1. substitutional P on the Ni site at the Σ5(310)[001] symmetric tilt grain boundary of CsCl-type NiAl, with 3.86 solute atoms per square nanometre: r2SCAN shortest P-Ni distance 2.21 Å, shortest P-Al distance 2.34 Å, expansion normal to the boundary, relative to the clean one 0.22 Å